r²SCAN run on ordered Si0.5Ge0.5 in P-6m2, aluminum replacing silicon (Al_Si), +0.8% equibiaxial strain parallel to (0001), Al doping level 2.78% finished: lattice constant a = 3.938 Å, lattice constant c = 6.454 Å, mean distance from the doped site to its 4 nearest neighbours = 2.446 Å, change in volume per atom = 0.186 %
PBEsol run on CoSi2 in R-3m, aluminum replacing cobalt (Al_Co), -2.25% biaxial strain in the (111) plane, 1/8 doping finished: lattice constant a = 3.672 Å, lattice constant c = 9.607 Å, mean distance from the doped site to its 8 nearest neighbours = 2.456 Å, change in volume per atom = 2.281 %
PBE+D3(BJ) run on SnGeSSe3 in Pm finished: lattice constant a = 6.366 Å, lattice constant b = 3.689 Å, lattice constant c = 11.81 Å
PBE run on AuInSe2, sheet finished: lattice constant a = 4.358 Å, height between the outermost atoms = 3.738 Å
PBEsol run on CdZnSSe in P3m1, bromine replacing sulfur (Br_S), substituted fraction x = 1/9 finished: lattice constant a = 4.067 Å, lattice constant c = 6.738 Å, mean distance from the doped site to its 4 nearest neighbours = 2.769 Å, change in volume per atom = 2.327 %
PBEsol run on IrRhAs2I2, sheet finished: lattice constant a = 3.767 Å, mean distance to the nearest neighbour = 2.537 Å, height between the outermost atoms = 2.901 Å, mean distance from Rh to its 3 nearest neighbours = 2.416 Å, mean distance from Ir to its 3 nearest neighbours = 2.405 Å
PBEsol run on ordered Sn0.25Si0.25Ge0.5 in P3m1, aluminum replacing tin (Al_Sn), substituted fraction x = 1/9 finished: lattice constant a = 4.093 Å, lattice constant c = 6.797 Å, mean distance from the doped site to its 4 nearest neighbours = 2.453 Å, change in volume per atom = -1.096 %
PBE run on GaAl6P5As2 in R3m finished: lattice constant a = 3.939 Å, lattice constant c = 67.53 Å